First-principles data

Bi3SbS2Te4 (Cm) (+3.38% shear strain between [100] and [010]) was studied in RPBE (remark: doubtful: so small a gap may close between the k-points), where its computed band gap equals 0.1 eV.
CdZn2O3 (P3m1) was studied in HSE06+D3(BJ), where its computed band gap equals 1.5 eV.